DFT results

tetragonal Cs2RbNbOF5 (space group I4mm, #107), Ta(Nb) center, 1 in 4; DFT-PBEsol (remark: doubtful: a missing or small moment may come from starting with too little spin, or none); DOS within ~0.4 eV of EF 0.303 states/eV per atom
monoclinic In3Al2PSb4(010) (space group Cm, #8), 6.6 Å film; DFT (r2SCAN); average nearest-neighbor distance ⟨dNN⟩ 2.606 angstrom; vertical distance between the film's topmost and bottommost nuclei 5.166 angstrom; closest atom–atom distance 2.320 angstrom
Ca2IrSn8 (space group P4/mmm), Y substituting for Ca, 1 in 8; DFT (r2SCAN); substitutional energy -0.13 eV
tetragonal NbRh4Al5 (space group P4/mmm, #123), Ti(Nb) center, 1 in 4; DFT-PBEsol; DOS within ~0.4 eV of EF 0.346 states/eV per atom